Task: estimate the r2SCAN with a full core hole result for an O atom (neighbours Zn at 1.99 Å (which has 4 O), In at 2.13 Å (5 O), In at 2.29 Å (5 O), In at 2.37 Å (6 O)) in a-InGaZnO₄ (cooling rate 270 K/ps) (quenched sample no. 3, free of defects, convolved with a 1 eV broadening function, energies calibrated on the observed peak of ZnO) (remark: not checked against measurements; a learned potential made the glass).
Answer: maximum cross-section σ_max of the 1st of 4 O K-edge absorption peaks 0.90 Mb, O K-edge XAS intensity at the top of peak 2 of 4 (as a cross section) 0.91 Mb, O K-edge absorption cross section at the 3rd of 4 peaks 0.92 Mb and O K-edge absorption cross section at the 4th of 4 peaks 0.33 Mb